According to GGA-PBEsol, intermetallic Al2Co [P-3m1, trigonal] has a density of states N(E) averaged over approximately EF ± 0.2 eV of 0.388 states/eV per atom, an average vF of 5.535 10⁵ m/s, a C11 of 305.8 GPa, a C12 of 122.7 GPa, a C13 of 44.45 GPa and a C33 of 259.5 GPa. According to GGA-PBEsol, Al4NSb3 [Cmmm, orthorhombic] (remark: doubtful: it relaxed to a cell whose proportions differ from the given one's by over 8%) has a density of states N(E) averaged over approximately EF ± 0.2 eV of 0.423 states/eV per atom. According to PBE+D3(BJ), the calcium tin oxide CaSnO3 [P4mm, tetragonal] (remark: doubtful: it includes the strain energy of another functional's geometry) has an energy relative to the Pm-3m phase of -17.26 meV atom⁻¹. At the RPBE level, CoAg3 [P-6m2] (+2% biaxial strain in the (0001) plane, other dimensions held) shows a density of states N(E) averaged over approximately EF ± 0.2 eV of 0.736 states/eV per atom, an average vF of 4.365 10⁵ m/s, an electron spin polarization in an energy window around EF of -60.15 % and a maximum site-projected spin moment of 1.909 μB. According to GGA-PBEsol, B3ScAl2N6 [P31m, trigonal] has a calculated band gap Eg of 3.48 eV. According to RPBE, thenardite (Na2SO4) [Fddd] (+4.5% biaxial strain in the (001) plane) (remark: doubtful) has a hole eff. mass (directional harmonic avg.) of 7.369 m₀. At the GGA-PBEsol level, the hafnium titanium zirconium oxide HfTiZr2O8 [I-42m, tetragonal] shows a unit cell dimension a of 5.010 Å, a c-axis length of 10.35 Å, a mass density of 6.860 g/cm^3 and a mean nearest-neighbor separation of 1.976 Å. According to SevenNet-0 (machine-learned potential), In2GaAlO6 [P-6m2] (remark: without LO-TO splitting) has an ω_max(Γ) of 669 1/cm. According to r²SCAN, Al3As2Sb [P3m1] (+1.5% biaxial strain in the (10-10) plane) has a lowest ω_opt(Γ) (< 0 if imaginary) of 58.31 1/cm. At the GGA-PBEsol level, intermetallic Au5Cu3Sn8 [P2/m, monoclinic] (+2% axial strain in the [001] direction) shows a first-shell Au bond distance (max.) of 2.911 Å and a mean transverse strain ε_trans of -0.573 %. According to DFT-LDA, Pt4S3Se5 [P3m1, trigonal] ((0001)-plane biaxial strain: +2.4%, cell clamped out of plane) has a density of states N(E) averaged over approximately EF ± 0.4 eV of 0.190 states/eV per atom. According to HSE, the cadmium zinc sulfide CdZnS2 [P3m1, trigonal] (ε_biax = +3% in the (0001) plane) has a calculated band gap Eg of 2.54 eV. At the GGA-PBE level, the titanium iron antimonide Ti5Fe4Sb4 [R3m, rhombohedral] shows a cell volume per atom of 16.7 A^3/atom. At the RPBE level, the tin silicide SnSi3 [R3m, rhombohedral] (+3% axial strain in the [0001] direction) shows a lowest ω_opt(Γ) (< 0 if imaginary) of 88.99 1/cm. According to DFT-LDA, ZrSiC2 [R3m, rhombohedral] has a hole eff. mass (directional harmonic avg.) of 0.810 m₀. According to GGA-PBEsol, Mg5Zn2O7 [R-3m] has a CBM effective mass of 0.35 m₀. According to GGA-PBEsol, intermetallic LuScAuGa [F-43m, cubic] has a formation energy of -0.70 eV per atom. At the GGA-PBE level, the hafnium zirconium titanium sulfide HfZr2TiS8 [P-4m2, tetragonal] shows a cell volume per atom of 20.2 A^3/atom. According to HSE06@PBE, the aluminum gallium antimonide Al5GaSb6 [P31m, trigonal] has a calculated band gap Eg of 1.27 eV. At the HSE06@PBE level, SnBi2Sb2Te7 [P-3m1] (at 1.5 GPa) (remark: doubtful: the step to a band edge, which was taken from another method's bands, may not hold here) shows a calculated smallest valence-to-conduction band gap at the same k-point of 0.223 eV. According to GGA-PBE, W3RuN4 [P3m1] has a cell volume per atom of 11.8 A^3/atom. According to SevenNet-0 (machine-learned potential), the indium gallium scandium nitride InGaScN3 [I4mm, tetragonal] has a formation energy of -0.55 eV per atom. According to GGA-PBE, the potassium tin chloride KSn2Cl5 [I4/mcm, tetragonal] has a hole eff. mass (directional harmonic avg.) of 1.691 m₀. According to GGA-PBEsol, Ge2CO6 [C222, orthorhombic] has a formation energy of -1.34 eV per atom. According to GGA-PBE, HfZrSiO6 [P3m1, trigonal] (remark: doubtful) has a hole eff. mass (directional harmonic avg.) of 1.363 m₀. At the HSEsol level, the cobalt vanadium ruthenium oxide CoV2RuO6 [R3, rhombohedral] (ε_biax = +2% in the (0001) plane) (remark: doubtful) shows a calculated band gap Eg of 0.00 eV. At the DFT-LDA level, the barium calcium ruthenium oxide BaCaRu2O6 [P4/mmm, tetragonal] shows a density of states N(E) averaged over approximately EF ± 0.2 eV of 0.806 states/eV per atom, an electron spin polarization in an energy window around EF of 10.62 % and a maximum site-projected spin moment of 0.637 μB. According to MACE-MPA-0 (machine-learned potential), L10 FePt (remark: without LO-TO splitting) has an ω_max(Γ) of 198 1/cm. According to GGA-PBEsol, the zirconium hafnium oxide ZrHfO4 [P-4m2, tetragonal] (ε_biax = +2% in the (001) plane) has a calculated smallest valence-to-conduction band gap at the same k-point of 3.884 eV. According to PBE0, SrCa2MgSn2 [Pmn21] (remark: doubtful: the step to a band edge, which was taken from another method's bands, may not hold here) has a calculated smallest valence-to-conduction band gap at the same k-point of 1.094 eV. At the WC level, the yttrium scandium indium nitride YSc3In2N6 [Cm, monoclinic] (-1.5% axial strain in the [100] direction) shows a calculated smallest valence-to-conduction band gap at the same k-point of 0.952 eV. According to CHGNet 0.3.0 (machine-learned potential), In3Al2As2Sb3 [Imm2, orthorhombic] (under +1.5% shear between [010] and [100]) has an elastic strain energy of 0.062 meV atom⁻¹ and a σ_shear of 0.033 GPa.